First-principles data

compound; symmetry; system; functional; remark; result; lab value
L12 Ni3Ge; -; -; DFT (PBEsol); -; incompressibility 219 GPa; -
MgCd2O3; P-3m1, no. 164; -; HSEsol; -; magnetization M 0.00 μB per atom; -
PdAs2O6 (palladium metaarsenate); P-31m, no. 162; (10-10) facet; r2SCAN meta-GGA; -; surface energy σ 1.22 J m⁻²; -
ZrNi2Si2(104) surface; I4/mmm, no. 139; no spin; r2SCAN meta-GGA; -; surface energy σ 1.98 J m⁻²; -
Gd3AlO; Pm-3m; (111) surface; r2SCAN meta-GGA; -; surface energy σ 1.14 J m⁻²; -
LiTmSiO4; Pnma; -; HSE06 hybrid DFT; 4f levels left out; "calculated direct band gap 6.76 eV; calculated E_g^SOC 6.73 eV"; -
YMoO3; Pnma, no. 62; -; r²SCAN, with HSE06's ε∞; -; low-frequency dielectric constant 18.9; -
Mn(IO3)2 (manganese(II) iodate); P2_1, no. 4; -; r²SCAN+U; -; ΔE_f -0.84 eV/atom; Mn(IO3)2 (phase not stated): formation enthalpy -160 kcal/mol (298 K)
Mn2FeTaO6; R3, no. 146; -; r²SCAN+U; -; "phonon mean free path at 50% cumulative lattice thermal conductivity at 300 K (BTE, r2SCAN+U) 55.8 nm; four-phonon contribution to the total scattering rate of heat-carrying phonons at 300 K (BTE, r2SCAN+U) 5.6 %"; -
KCuZrSe3; Cmcm, no. 63; -; DD-r²SCANH with spin-orbit coupling; -; E_g^dir − E_g (DD-r2SCANH) 0.00 eV; -
LaRhTeO6; P312, no. 149; -; r²SCAN+rVV10; -; atomic volume 13.6 A^3/atom; -
Na2BaSi2O6; P2_1, no. 4; -; r2SCAN meta-GGA; -; "aa component of the lattice thermal conductivity tensor at 300 K (BTE with r2SCAN force constants) 0.98 W m⁻¹ K⁻¹; lattice contribution to the thermal conductivity along b at 300 K (Boltzmann transport, r2SCAN meta-GGA) 2.17 W m⁻¹ K⁻¹; r2SCAN BTE lattice thermal conductivity along c at 300 K 1.26 W m⁻¹ K⁻¹; phonon MFP at 50% of cumulative κ_L at 300 K from the Boltzmann transport equation with r2SCAN 6.3 nm; κ_L (avg., isotopically pure, 300 K, r2SCAN-BTE) 1.48 W m⁻¹ K⁻¹; four-phonon scattering fraction for heat-carrying modes at 300 K from the Boltzmann transport equation with r2SCAN 19.0 %"; -